Compound	Space group	Case	Functional	Theoretical smallest direct gap [eV]
Ge1 Li2 Mg1 Se4	#121	-	DFT-LDA	1.561
Be5 Hg3 S7 Se1	#156	(101̄0) plane strained biaxially by +1.6%	CAM-B3LYP	3.890